{"formula": "wurtzite AlN co-doped with Ca (25% of cation sites) and Hf (25% of cation sites)", "case": "stress-free, Al₂₄Ca₁₂Hf₁₂N₄₈ SQS supercell, one configuration, monodomain", "xc": "HSE06", "remark": "the same calculation in r2SCAN+rVV10 missed its lab check", "piezo coefficient d33 [pm/V]": 35.4, "piezo coefficient d31 [pm/V]": -12.2, "piezo coefficient d15 [pm/V]": -3.3, "d33,f of a substrate-clamped film along the c axis [pm/V]": 17.52}
{"formula": "wurtzite ZnS", "case": "stress-free, single domain", "xc": "r2SCAN+rVV10", "remark": "not checked against measurements", "piezo coefficient d33 [pm/V]": 2.2, "piezo coefficient d31 [pm/V]": -1.4, "piezo coefficient d15 [pm/V]": -4.5, "d33,f of a substrate-clamped film along the c axis [pm/V]": 1.35}